crystal  space group  theory  result  experimental value
CsBC₂O₆  I-42d  r2SCAN  D_calc 2.92 g/cc; energy above the convex hull of competing phases -8 meV/atom; energy of cohesion 5.74 eV/atom  -
Co₉Au₆O₂₀  R-3m  r²SCAN+U  D_calc 8.00 g/cc; DOS at the Fermi level 0.061 per eV per atom  -
Y12Cu11WO28  P1  r²SCAN+U  D_calc 5.31 g/cc; energy above the convex hull of competing phases 39 meV/atom  -
SrCu₄O₃  C2/m  r2SCAN  D_calc 5.63 g/cc; energy of cohesion 4.34 eV/atom  -
Sc₄As₃  R-3m  r²SCAN+rVV10  D_calc 4.37 g/cc; energy above the convex hull of competing phases 113 meV/atom; energy of cohesion 5.02 eV/atom; DOS at the Fermi level 0.49 per eV per atom  -
Ba₄TiIr₂O₁₂  P6₃mc  r2SCAN  D_calc 7.39 g/cc; energy above the convex hull of competing phases 8 meV/atom; energy of cohesion 5.52 eV/atom  -
Li₃(B₂H₇)(BH₄)₂  Cmmm  r2SCAN  D_calc 0.67 g/cc; energy of cohesion 3.23 eV/atom  -
Cu₄MgO₃  C2/c  r2SCAN  D_calc 5.54 g/cc; energy above the convex hull of competing phases 113 meV/atom; energy of cohesion 4.24 eV/atom  -
BaSr₅As₃  C2/c  r2SCAN  D_calc 3.86 g/cc; energy above the convex hull of competing phases 29 meV/atom; energy of cohesion 3.29 eV/atom  -
Ca₅Si₆O₁₇·5H₂O  Cm  r²SCAN+rVV10  D_calc 2.63 g/cc; energy above the convex hull of competing phases 27 meV/atom; energy of cohesion 5.43 eV/atom  (CaO)5(SiO2)6(H2O)5 (11 A tobermorite): density = 2.44 g/cm³
Zn₃PtO₅  Pbam  r2SCAN  D_calc 7.70 g/cc; energy above the convex hull of competing phases 4 meV/atom; energy of cohesion 4.02 eV/atom  -
YCr₂Si₂C  P4/mmm  PBEsol  D_calc 5.45 g/cc; energy above the convex hull of competing phases -22 meV/atom; DOS at the Fermi level 0.77 per eV per atom  -